At the HSE06+D3 level, orthorhombic NaMg2BiTe (Pnma) shows a ΔHf of -0.64 eV/atom.
At the DFT-r2SCAN level, Ba2Ir2Al (C2/c) shows a calculated E_gap of 0.00 eV.
At the DFT-r2SCAN level, NdBO3 (Pnma) (remark: 4f moments left out) shows a magnetic moment per atom of 0.00 μB per atom.
According to DFT-HSE06, In3GaSeS5 (P3m1) has a calculated minimum direct band gap of 1.45 eV and a calculated band gap with SOC of 1.18 eV.
According to DFT-HSE06, Y3SiN4F (I4/mcm) has a calculated minimum direct band gap of 3.08 eV and a calculated band gap with SOC of 3.01 eV.
According to r²SCAN+U, triclinic Gd7Cu16HfO32 (P1) (remark: the magnetic order is undecided) has a magnetic moment per atom of 1.04 μB per atom.
At the DFT-r2SCAN level, cubic Y32RhBi15Sb16(1 0 0) (Pm-3m) (remark: on the Y8RhBi6Sb side of (100), next to Rh and Y) shows a DFT-r2SCAN reaction barrier for N2 dissociation starting from the free molecule and clean surface of 0.02 eV, a r2SCAN E_act for N2_ads dissociation of 1.11 eV and a final-state energy for N2 dissociation onto adjacent sites (r2SCAN) of -1.32 eV.
According to r²SCAN+rVV10, OsNb3Mo2Te8 (P1) has a largest atom-resolved magnetic moment of 0.23 Bohr magnetons, a net magnetization of 0.00 T, a magnitude of the spin polarisation of the Fermi-level density of states of 0.00 % and an E(lowest non-FM order) − E(FM) of -8 meV per magnetic atom.
At the DFT-r2SCAN level, monoclinic Sc2Ga4O9(1 0 0) (C2/m) (another cut of the same face) shows a γ_surf of 0.70 J/m^2.
According to DFT-r2SCAN, the (411) surface of Zr4TiGe3 (I4/mcm) has a workfunction of 3.69 eV.
According to DFT-r2SCAN, the (11-20) surface of CaPd2B (P6222) has a γ_surf of 1.29 J/m^2.
At the r²SCAN+rVV10 level, CsCl-type CsBr (Pm-3m) shows a calculated density of 4.57 g/cc, an E_hull (compound itself excluded from the hull) of -334 meV atom⁻¹ and a cohesive energy per atom of 3.19 eV/atom. As measured, it has a density of 4.44 g/cm³ (Tl-activated scintillator) and a cohesive energy of 139.7 kcal/mol.